Computed values

Cu11Al (P-62m) was studied in HSE06, where its calculated band gap E_g equals 0.00 eV.
Within HISS, a (001) slab of AuCu2 (I4_1/amd) (17.2 Å thick layer) (remark: doubtful: it includes the strain energy of another functional's geometry) is found to have a surface formation energy of 1.17 J/m².
A (100) slab of marcasite FeS2 (11.0 Å thick layer) was studied in SevenNet-0 (machine-learned potential), where its surface formation energy equals 1.75 J/m².
Within r2SCAN+rVV10, the neutral germanium vacancy in ZrFe3Ge2 (P6_3/mmc) (36-atom supercell) is found to have a density of electronic states g(E) within roughly 0.4 eV on either side of the Fermi level of 0.620 states/eV per atom, a spin polarization near E_F of -16.73 %, a net spin magnetization integrated over the cell of 42.47 μ_B and a max. atomic spin moment m_s of 2.933 μ_B.